[EAM (force field)] AgCo (space group P-6m2), -1.2% uniaxial strain parallel to [11-20]: V/N = 14 Å³ per atom
[DFT-r2SCAN] SnPbSTe (space group P4/mmm): calculated E_g = 0.0 eV
[DFT-PBE] RuTiCN (space group Cm) (remark: doubtful: it includes the strain energy of another functional's geometry): enthalpy of formation = -0.3 eV atom⁻¹
[DFT-PBE] NiCoAl₂ (space group P4/mmm) (remark: doubtful): cell parameter along the c axis = 5.689 Å
[DFT-PBEsol] ordered Mg₀.₂₅Hg₀.₅Zn₀.₂₅Se (space group P-4m2): calculated E_g = 0.2 eV
[PET-OMAD-S (machine-learned potential)] Al₆PAs₄Sb (space group R3): lowest optical phonon frequency at Γ (imaginary shown as negative) = 62.49 cm^-1
[DFT-PBEsol] Ga₂InN₃ (space group I-4m2), biaxial ε_∥ = +2%, (001) plane: calculated E_g = 0.6 eV
[PET-OMat-S (machine-learned potential)] PtCoO2 (space group R-3m), -4.5% uniaxial strain along [11-20], other dimensions held: ΔE vs. the undeformed cell = 22.83 meV atom⁻¹, stress along the uniaxial loading direction (positive for tension) = -16.31 GPa